LC-ωPBE-D3(BJ)/SMD//B3LYP-D4 gives NH3-mediated Si–O bond scission in the SiO2 model cluster SiF3-OSiH3 in water (3 extra explicit H2O, [etchant] = 1 M, associative pathway) (remark: this method missed its lab check; no saddle was found, so a constrained structure stands in for it) a free energy of the Si–O bond-forming transition state TS1 relative to the isolated reactants at 25 °C of 35.2 kJ mol⁻¹. r2SCAN predicts that wurtzite Al0.75Sc0.25N with substitutional Mg on 6.25% of cations, charge-compensated by N vacancies on 2.08% of the N sublattice (σ = 0, single SQS configuration, Al33Sc12Mg3N47) (remark: the same calculation in r2SCAN+rVV10 missed its lab check) has a kt2 (electromechanical coupling) of 18.0 %. HSE06 gives niobium aluminum carbide (Nb3Al2C) in P4_132, #213 (crystal structure from r2SCAN) a G/A (ballistic) across (001) of 0.217 ×10¹⁵ S/m², a G/A (ballistic) across (110) of 0.206 ×10¹⁵ S/m² and a G/A (ballistic) across (111) of 0.206 ×10¹⁵ S/m². r²SCAN+rVV10 predicts that a surface N atom (bonded to 2 H and Si, and to Cl of the adsorbate; donating an H bond to N; 0.8 Å below the adsorbate-free surface's top heavy atom) beside intact adsorbed ClF3 on a-Si3N4 with 4.3 NH2 sites and 4.3 NH sites per nm² of surface (adsorbate coverage of 0.86 per nm²) (remark: one small patch, and a learned potential made the glass; the surface is metastable, as it has a lower form; at best metastable, as a reacted form is lower) has a min. N-H bond distance of 1.02 Å, a longest N-H bond distance of 1.03 Å, a N–Si bond length of 1.83 Å, a N(surface)-Cl(adsorbate) bond distance of 2.09 Å and a H···acceptor distance of the hydrogen bond donated to N of 2.27 Å. PBEsol on r²SCAN geometries gives Mo interstitial migration in tungsten nitride (WN) in Pm-3m, #221 (remark: not checked against measurements; a lower path may be missing) a 3D migration barrier of 5.64 eV and an E_sol of Mo at the highest saddle point (μ_Mo = E_bulk) of 5.68 eV. PBE0-D3(BJ)//ωB97X-D3(BJ) gives the gas-phase dissociative electron attachment e⁻ + GaMe3(PMe3) → GaMe3⁻ + PMe3 (remark: not checked against measurements) an E_th (thermochemical, 0 K) of 0.95 eV. r2SCAN predicts that a Ga atom (bonded to 5 O; to 4 O without the defect; 2.56 Å from the defect) at interstitial H (charge -1; as a hydroxyl; nearest metals Ga at 2.5 Å, Ga at 2.6 Å, Zn at 2.6 Å, Ga at 2.8 Å and Zn at 2.9 Å) in amorphous InGaZnO4 quenched at 270 K/ps (remark: not checked against measurements; a learned potential made the glass; it may ionize in a larger cell; metals trap two of the electrons, and in HSE06 such forms are almost never as stable as charge +1; without the cell's charged background, about 0.2 eV higher per unit of positive charge; with the core hole its sign may differ) has a Ga 1s XPS binding energy shift (initial-state approximation) referenced to the mean of all Ga sites in the defect-free film of 0.20 eV and a defect-induced initial-state shift in the Ga 1s binding energy of the same atom of 0.43 eV. transition-state theory on CCSD(T)//PBE0-D3(BJ) predicts that the gas-phase reaction SiMeCl3 + HF → SiFCl3 + CH4 (remark: not checked against measurements; the barrier from the reactants' complex may be much higher) has a base-10 logarithm of the per-molecule reaction rate in s⁻¹ at 200 °C and p(co-reactant) = 100 Pa of -17.6, a base-10 logarithm of the per-molecule reaction rate in s⁻¹ at 300 °C and p(co-reactant) = 100 Pa of -14.1 and a base-10 logarithm of the per-molecule reaction rate in s⁻¹ at 400 °C and p(co-reactant) = 100 Pa of -11.6. HSE06 predicts that Y incorporated on the Zn sublattice in B4 ZnO (most stable configuration of each charge state) (remark: not checked against measurements) has a P_min (q = +1, E_F at VBM), lowest principal value of the elastic dipole tensor P_ij (P > 0 for expansion) of 7.3 eV, a middle principal elastic dipole moment at charge +1, Fermi level at VBM (sign convention: positive expands the crystal) of 11.8 eV and a largest principal elastic dipole component, q = +1, Fermi level referenced to and set at the VBM (positive sign for lattice dilation) of 11.8 eV. RPBE on rescaled PBEsol geometries predicts that the (100) surface of Rh in Fm-3m (unreconstructed) (remark: not checked against measurements) has a surface formation energy of 2.15 J m⁻². PBEsol predicts that perovskite SrTiO3 with 1 Y and 1 Ta both substituting for Ti per 8 formula units (lowest-energy configuration found, zero stress, space group P1, pseudocubic axes with a ≤ b ≤ c) (remark: the same calculation in r2SCAN+rVV10 missed its lab check; the cell is polar, so this may be a frozen ferroelectric's response; omits the quantum motion that keeps real SrTiO3 non-polar) has a soft-mode frequency ω_s in the a direction of 192 cm^-1, a soft-mode frequency along the b axis of 206 cm^-1, a frequency of the soft mode polarized along c of 146 cm^-1, a relative weight of the soft mode in the phonon part of the permittivity (E ∥ a) of 0.15, a fraction of the b-axis ionic permittivity due to the soft mode of 0.11 and a c-axis soft-mode contribution normalized to the c-axis ionic dielectric constant of 0.12. transition-state theory on optB88-vdW//r²SCAN+rVV10 gives the reaction aniline → C6H6N(CH3)* + H* (in which the surface's O-C bond parts, with what it took from the surface in brackets) on α-cristobalite SiO2(101) with 4.9 OCH3 per nm² (1.63 nm² cell, gas at 10 Pa) (remark: r2SCAN+rVV10 missed its lab check on sticking probabilities; with estimated vibrations) a common logarithm of the forward reaction rate coefficient (per second, from the adsorbed state) at 250 °C of -13.5. ωB97M-V//ωB97X-D3(BJ) predicts that gaseous NiCl2(NMe3) (name: dichloro(trimethylamine)nickel) (remark: spin-contaminated) has a Cl 3p contribution to the orbital from which the electron is removed in vertical ionisation of 35 %, a N 2p contribution to the orbital from which the electron is removed in vertical ionisation of 31 %, a Ni 3d contribution to the orbital from which the electron is removed in vertical ionisation of 19 %, a H 1s contribution to the orbital from which the electron is removed in vertical ionisation of 8 % and a root-mean-square (RMS) radius of the orbital from which the electron is removed in vertical ionization of 2.1 Å. r2SCAN predicts that polar orthorhombic (Pca21) HfO2 with V on 12.5% of the cation sites and compensating vacancies on 3.12% of the cation sites (stress-free, one quasi-random Hf27V4O64 cell, uniform polarization reversal with oxygen crossing the cation planes, through Pbcm) (remark: not checked against measurements) has an energy barrier to polarisation reversal, ΔE_b of 171.9 meV per formula unit, an end-point energy difference of the switching path (final minus initial) at fixed dopant arrangement of 5.6 meV per formula unit and a P_sp (half the switching charge along c) of 82.6 μC/cm2. r²SCAN+rVV10//rev-vdW-DF2 gives the reaction (Cp)* + O* → cyclo[CCHCHCHCH]* + OH* on Co(0001) (remark: not checked against measurements) a ΔE of reaction with adsorbates at infinite separation of 0.81 eV. r²SCAN+rVV10 predicts that an M-phase (P21/c) Hf0.5Zr0.5O2 (110) film with 8 layers of metal ions and vacuum on both sides (Hf/Zr alternating plane by plane, lateral cell relaxed, areas of the unrelaxed cut, unpassivated) (remark: not checked against measurements) has a lower principal in-plane strain from the bulk's lattice (positive if tensile) of -1.47 %, a higher principal in-plane strain from the bulk's lattice (positive if tensile) of 1.82 % and an energy gained by relaxing the in-plane lattice of 11.5 meV per cation. LAK + Boltzmann transport with a constant mean free path gives AuCu3-type YIn3 in Pm-3m, #221 (crystal structure from r2SCAN) (remark: the same calculation in r2SCAN missed its lab check) a n_H(295 K) from the magnitude of the mean Hall coefficient of 3.92 ×10²² cm⁻³ and a carrier Hall mobility normalised to a mean free path of 1 nm at 295 K of 1.37 cm2/V·s. PBEsol predicts that Co at the coincidence interface of Rh(111) with Ta-terminated WC-type TaN(0001) (one solute atom per 1.00 nm², matched at 16:13 surface cells, rotated by 13.9°, TaN strained by 1.5% and 1.5%) (remark: the same calculation in r2SCAN missed its lab check; an idealized interface, with no sites tried inside the TaN; the conductor would break within itself first) has a solute-induced change in the work of separation per solute atom in the Rice-Wang model, solute on the Rh side after fracture (negative = embrittling) of -0.09 eV. RPBE//rev-vdW-DF2 gives the reaction SiClI3(a) → SiI3(a) + Cl(a) on PtSi(011), Si termination, b < a < c axis convention (remark: a pose with a barely broken bond is lower; the path may rise further; it probably has a faster way to split; only an estimate, as no saddle converged; the reactant is unbound in this method, so this means little) a reaction barrier measured from the adsorbed reactant of 0.10 eV. r²SCAN+rVV10 predicts that the reaction Si-H* + GeH4 → Si-GeH3* + H2 on Si0.5Ge0.5(100)-(2×1), with one H on each dimer atom (1.22 nm² cell) (remark: one random arrangement of the alloy; other bonds change too) has a H-H separation at the saddle point (bond formed in the reaction) of 0.82 Å, a d_TS(Ge–Si) of the bond formed in the reaction of 3.83 Å, a d_TS(Si–H) of the bond cleaved in the reaction of 2.26 Å, a d_TS(Ge–H) of the bond cleaved in the reaction of 2.12 Å and a minimum possible magnitude of the transition state's imaginary frequency of 414 cm^-1. scalar-relativistic r²SCAN gives an isolated neutral Ti–Ta atom pair (lowest-lying state found, measured from the free-atom dissociation limit) (remark: not checked against measurements; r2SCAN's free Ti atom has a configuration that isn't the lowest in CCSD(T); lacks spin-orbit coupling, which matters here) an interaction potential at an internuclear distance of 1.6 Å of 2.184 eV, an interaction potential at an internuclear distance of 1.8 Å of -1.693 eV and an interaction potential at an internuclear distance of 2 Å of -2.527 eV. r²SCAN-D4//ωB97X-D3(BJ) gives the gas-phase dissociative ionization e⁻ + CuO → Cu + O⁺ + 2 e⁻ (remark: not checked against measurements) an E_th (thermochemical, 0 K) of 16.85 eV. r²SCAN + Boltzmann transport with a constant mean free path predicts that yttrium lead carbide (Y3PbC) in Pm-3m, #221 (crystal structure from r2SCAN) (remark: not checked against measurements) has a transverse ordinary magnetoresistance Δρ/ρ_0 (three-axis mean, B × mean free path = 100 T·nm) of 0.52 %, a transverse ordinary magnetoresistance Δρ/ρ_0 (three-axis mean, B × mean free path = 1000 T·nm) of 17 %, an orbital Δρ/ρ (B ∥ I, three-axis average, Bℓ = 100 T nm) of 0.083 % and an orbital Δρ/ρ (B ∥ I, three-axis average, Bℓ = 1000 T nm) of 1.6 %. r2SCAN gives an O atom (bonded to 3 Ga; 3.79 Å from the defect) at an O vacancy (charge 0; the missing O was bonded to 3 Ga; nearest metals Ga at 1.5 Å, Ga at 1.8 Å, Ga at 2.1 Å, Ga at 3.2 Å and Ga at 3.5 Å) in amorphous In-Ga oxide (In:Ga = 1:5) (remark: not checked against measurements; a learned potential made the glass; with the core hole its sign may differ) an O 1s XPS binding energy shift (initial-state approximation) referenced to the mean of all O sites in the defect-free film of -0.17 eV and a defect-induced initial-state shift in the O 1s binding energy of the same atom of -0.23 eV.